DFT results

At the PET-OMat-S+D3(BJ) (machine-learned potential) level, chalcopyrite lithium indium selenide shows a formation enthalpy of -0.9 eV atom⁻¹.